Computed values

Task: estimate the r2SCAN+rVV10 result for Ag2CdSnSe4 [Pm].
Answer: n(Ag 4d) per atom summed over filled states 9.8, band center ε_4d − E_F of occupied Ag states -3.50 eV, n(Cd 4d) per atom summed over filled states 10, band center ε_4d − E_F of occupied Cd states -8.28 eV, n(Sn 5s) per atom summed over filled states 1.3 and band center ε_5s − E_F of occupied Sn states -8.62 eV

Q: What does r2SCAN+rVV10 give for La4RhPS2 [P2/m]?
A: The n(La 5d) per atom summed over filled states is 1.9, the band center ε_5d − E_F of occupied La states is -2.90 eV, the n(La 4f) per atom summed over filled states is 0.2, the band center ε_4f − E_F of occupied La states is -2.38 eV, the n(Rh 4d) per atom summed over filled states is 8.4 and the band center ε_4d − E_F of occupied Rh states is -2.52 eV.